W (110), bare, (cyclopentadienyl)tris(dimethylamido)hafnium adsorbed on a full inhibitor layer of hexafluoroacetylacetone (enol) (bound by Hhfac → C5HO2F6* + ½ H2; 2.0 per nm²), less one molecule per cell,, supercell area of 1.48 nm² | r2SCAN+rVV10 | closest approach of the molecule's C to any surface W atom 2.13 Å | height of the precursor Hf atom above the topmost heavy atom of the undisturbed layer 0.0 Å | net Bader charge on the adsorbed molecule -0.84 e